DFT results

Q: What does rev-vdW-DF2//r²SCAN+rVV10 give for a neutral Sn atom on Ga's site in clean GaAs(001)-β2(2×4) (2.55 nm² cell) (remark: r2SCAN+rVV10 missed its lab check; the reference has a trapped carrier, so it depends on that one's depth)?
A: The E_seg (layer 6 → layer 2, fourfold site), negative if favorable is -0.44 eV, the E_seg (layer 6 → layer 2, threefold site), negative if favorable is -0.74 eV and the layer-6-to-layer-4 segregation energy, negative values favour segregation is -0.36 eV.